We ran DFT (PBEsol) on a nanosheet of NbMoO₄ (remark: doubtful: the cell and its end members may not have kept one structure) and found that its E_mix (reference: MoO₂ and NbO₂ sheets of the same type) is -2.167 meV/atom.